{"compound": "2H-WTe2", "space_group": "P63/mmc", "system": "sheet, 1 layer", "method": "DFT-PBEsol", "valence band maximum below the vacuum level [eV]": 4.70}